Computed values

HSE06 hybrid DFT predicts that AlInO3 (space group P6_3/mmc, hexagonal) has a computed smallest direct gap of 4.339 eV.
r²SCAN+D3(BJ) gives In2PTe (space group Imma, orthorhombic) (at 2 GPa) a density of states within about 0.2 eV of the Fermi level of 0.184 states/eV per atom.
DFT (PBEsol) gives Co2MnNi2Pt2Ru (space group P4/mmm, tetragonal) (-3.6% (001) biaxial strain) a computed band gap of 0.00 eV.
r2SCAN meta-GGA predicts that AlN2Sc (space group R-3m, rhombohedral) (ordering with R-3m symmetry, 12% of pairs unlike) has an energy relative to the R-3m order with 25% unlike pairs of 3.505 meV/atom.
DFT (PBEsol) gives Hg2BrI (space group I4mm) (+2% biaxial strain in the (110) plane) a lattice constant a of 4.768 Å, a lattice constant c of 11.65 Å, a density of 7.625 g/cm³, a mean distance to the nearest neighbour of 2.654 Å, a shortest distance from Br to its first shell of neighbours of 2.618 Å and a longest distance from Br to its first shell of neighbours of 2.618 Å.
vdW-DF gives CoNiOsSi6 (space group P3m1, trigonal) (remark: doubtful: it includes the strain energy of another functional's geometry) an energy of formation of -0.10 eV per atom.
MACE-MPA-0 (machine-learned potential) predicts that Ta2O5 (tantala) (space group Cm, monoclinic) ([100], [010] shear strain component = +1.5%) has an energy relative to the unstrained cell of 0.174 meV/atom and a shear stress of 0.318 GPa.
rSCAN predicts that CuO2Zn (space group Pmc2_1, orthorhombic) (remark: doubtful: it includes the strain energy of another functional's geometry) has an energy of formation of -1.06 eV per atom.